Calculated properties

[r2SCAN+rVV10] a-Si:H with C_H = 10 at.% (simulation cell: H12Si108), reaction Si-H + H2O → Si-OH + H2 of one molecule with one Si-H bond, at one 1.5 Å bond picked for a low product, with the attacked Si bonded to 1 H and 3 Si, and the leaving H to 1 Si (remark: this method missed its lab check on reaction energies; a learned potential made the glass; some cells of the glass have a lower form): Gibbs free energy of reaction at 25 °C with the byproduct released to the gas phase and each gas at 1 bar = -0.74 eV, Gibbs free energy of reaction at 400 °C with the byproduct released to the gas phase and each gas at 1 bar = -0.67 eV, Gibbs free energy of reaction at 900 °C with the byproduct released to the gas phase and each gas at 1 bar = -0.61 eV
[r2SCAN+rVV10] B/P co-doped amorphous silica (3 B and 2 P per 14 Si, Si28B6P4O75 supercell), reaction P-O + NH3 → P-NH2 + H-O of one molecule with one P-O bond, for cleavage of one typical 1.56 Å bond between the P under attack (bound to 4 O) and the departing O (bound to 1 P and 1 Si, bond angle 151°) (remark: this method missed its lab check on reaction energies; the glass is a bond-switching model): G(products) − G(reactants) at 25 °C with each gas at 1 bar = 0.46 eV, G(products) − G(reactants) at 400 °C with each gas at 1 bar = 1.08 eV, G(products) − G(reactants) at 900 °C with each gas at 1 bar = 1.86 eV
[r2SCAN+rVV10] amorphous-phase InGaZnO4, reaction Ga-O + HF → Ga-F + H-O of one molecule with one Ga-O bond, at one 1.92 Å bond picked as typical, with the attacked Ga bonded to 5 O, and the leaving O to 1 Ga, 2 Zn and 1 In at angles of 102°, 105° and 109° to the bond (remark: this method missed its lab check on reaction energies; a learned potential made the glass; other bonds change too; the search is unsure in glasses with a metal; the molecule falls apart with no barrier; the attacked bond doesn't fully break; includes a lasting rearrangement of the glass): G(products) − G(reactants) at 25 °C with each gas at 1 bar = -0.31 eV, G(products) − G(reactants) at 400 °C with each gas at 1 bar = 0.27 eV, G(products) − G(reactants) at 900 °C with each gas at 1 bar = 1.02 eV
[r2SCAN+rVV10] amorphous-phase MgAl2O4, reaction Al-O + H2O → Al-OH + H-O of one molecule with one Al-O bond, for cleavage of one typical Al–O bond of length 1.82 Å, Al center bound to 5 O, departing O bound to 2 Al and 1 Mg, angles at O of 98° and 116° to the bond (remark: this method missed its lab check on reaction energies; a learned potential made the glass; other bonds change too; the search is unsure in glasses with a metal; the molecule falls apart with no barrier; includes a lasting rearrangement of the glass): G(products) − G(reactants) at 25 °C with each gas at 1 bar = 0.86 eV, G(products) − G(reactants) at 400 °C with each gas at 1 bar = 1.53 eV, G(products) − G(reactants) at 900 °C with each gas at 1 bar = 2.39 eV